| Compound | Space group | Functional | Result |
|---|---|---|---|
| Mg2GeZnO4 | P4mm | MACE-MPA-0 (machine-learned potential) | mean atomic volume 12.1 A^3/atom |
| 2H-GaCuO2 | P63/mmc, no. 194 | DFT (PBE) | average electron effective mass 0.45 m_e |